GFN1-xTB (tight binding) run on Al1 Ga1 In2 P4 [No. 156], P3m1 ordering, 30% unlike pairs finished: energy relative to the P3m1 order with 20% unlike pairs = -21.68 meV/atom
PET-OMat-S (machine-learned potential) run on Nb2 S3 Se1 [No. 187], P3m1 ordering, 15% unlike pairs (remark: doubtful: it includes the strain energy of another functional's geometry) finished: energy relative to the P3m1 order with 20% unlike pairs = 4.795 meV/atom
DFT-LDA run on Hf1 N4 Nb1 Ta2 [No. 187], P6̄m2 ordering, 40% unlike pairs (remark: doubtful: it includes the strain energy of another functional's geometry) finished: energy relative to the P3m1 order with 20% unlike pairs = -5.731 meV/atom
MS2 run on Ge2 Pb1 Sn1 Te5 [No. 156], P3m1 ordering, 30% unlike pairs (remark: doubtful: it includes the strain energy of another functional's geometry) finished: energy relative to the P3m1 order with 20% unlike pairs = 3.610 meV/atom
DFT-LDA run on W2S3Te [P-3m1], P3m1 order with 5% unlike pairs finished: energy relative to the P3m1 order with 20% unlike pairs = 4.954 meV/atom
GGA-PBEsol run on Cd1 Mg1 S4 Zn2 [No. 156], P3m1 ordering, 40% unlike pairs finished: energy relative to the P3m1 order with 20% unlike pairs = 2.523 meV/atom
GGA-PBEsol run on Cd1 Hg1 Se4 Zn2 [No. 156], P3m1 ordering, 30% unlike pairs finished: energy relative to the P3m1 order with 20% unlike pairs = -0.183 meV/atom
DFT-LDA run on As1 Bi1 Ge2 Te5 [No. 156], P3m1 ordering, 30% unlike pairs (remark: doubtful: it includes the strain energy of another functional's geometry) finished: energy relative to the P3m1 order with 20% unlike pairs = 4.766 meV/atom
PET-OMAD-S (machine-learned potential) run on Cd2 Hg3 Te6 Zn1 [No. 156], P3m1 ordering, 10% unlike pairs finished: energy relative to the P3m1 order with 20% unlike pairs = 0.299 meV/atom
GGA-PBEsol run on Cd4 Hg1 Se5 [No. 156], P3m1 ordering, 10% unlike pairs finished: energy relative to the P3m1 order with 20% unlike pairs = -0.575 meV/atom
RPBE run on MgCdZn2O4 [P3m1], P3m1 order with 40% unlike pairs (remark: doubtful: it includes the strain energy of another functional's geometry) finished: energy relative to the P3m1 order with 20% unlike pairs = -4.144 meV/atom
SevenNet-0 (machine-learned potential) run on Nb2Se3Te [P-3m1], P-3m1 order with 20% unlike pairs (remark: doubtful: it includes the strain energy of another functional's geometry) finished: energy relative to the P3m1 order with 20% unlike pairs = 0.471 meV/atom
GGA-PBEsol run on Al1 Ga1 In2 N4 [No. 156], P3m1 ordering, 10% unlike pairs finished: energy relative to the P3m1 order with 20% unlike pairs = 0.696 meV/atom
PW91 run on Hg4 S2 Se1 Te1 [No. 156], P3m1 ordering, 10% unlike pairs (remark: doubtful: it includes the strain energy of another functional's geometry) finished: energy relative to the P3m1 order with 20% unlike pairs = 0.121 meV/atom
GFN1-xTB (tight binding) run on Ge5 Si2 Sn1 [No. 156], P3m1 ordering, 30% unlike pairs finished: energy relative to the P3m1 order with 20% unlike pairs = 1.129 meV/atom
r²SCAN run on YGe2SbTe5 [P3m1], P3m1 order with 10% unlike pairs (remark: doubtful: it includes the strain energy of another functional's geometry) finished: energy relative to the P3m1 order with 20% unlike pairs = 60.57 meV/atom
PET-MAD-S 1.6+D3(BJ) (machine-learned potential) run on S2 Se1 Te1 Zn4 [No. 156], P3m1 ordering, 40% unlike pairs finished: energy relative to the P3m1 order with 20% unlike pairs = 1.226 meV/atom
DFT-LDA run on C5 Mo2 Ta1 W2 [No. 187], P6̄m2 ordering, 13% unlike pairs (remark: doubtful: it includes the strain energy of another functional's geometry) finished: energy relative to the P3m1 order with 20% unlike pairs = -0.191 meV/atom
RPBE run on Ga1 In1 N4 Sc2 [No. 156], P3m1 ordering, 30% unlike pairs (remark: doubtful: it includes the strain energy of another functional's geometry) finished: energy relative to the P3m1 order with 20% unlike pairs = 2.000 meV/atom
r²SCAN run on Cd1 Mg2 Te4 Zn1 [No. 156], P3m1 ordering, 30% unlike pairs (remark: doubtful: it includes the strain energy of another functional's geometry) finished: energy relative to the P3m1 order with 20% unlike pairs = 0.935 meV/atom
SevenNet-l3i5 (machine-learned potential) run on TiMo2SiC4 [P3m1], P3m1 order with 40% unlike pairs finished: energy relative to the P3m1 order with 20% unlike pairs = 7.484 meV/atom
TPSS run on Hf2 N4 Nb1 Ta1 [No. 156], P3m1 ordering, 10% unlike pairs (remark: doubtful: it includes the strain energy of another functional's geometry) finished: energy relative to the P3m1 order with 20% unlike pairs = 9.518 meV/atom
GGA-PBEsol run on Cd2HgZnS4 [P3m1], P3m1 order with 40% unlike pairs finished: energy relative to the P3m1 order with 20% unlike pairs = 1.509 meV/atom
Stillinger-Weber (force field) run on Cd2 Hg1 Te6 Zn3 [No. 156], P3m1 ordering, 30% unlike pairs finished: energy relative to the P3m1 order with 20% unlike pairs = 0.002 meV/atom